| formula | system | functional | remark | energy of formation of an Ir vacancy [eV] | SIA formation energy of Ir [eV] |
|---|---|---|---|---|---|
| Ir self-diffusion along the coincidence interface of Ir(111) with Ta-terminated WC-type TaN(0001) | matched at 16:13 surface cells, rotated by 13.9°, TaN strained by 2.7% and 2.7% | DFT (PBEsol) | the same calculation in r2SCAN missed its lab check; an idealized interface | 1.25 | 4.17 |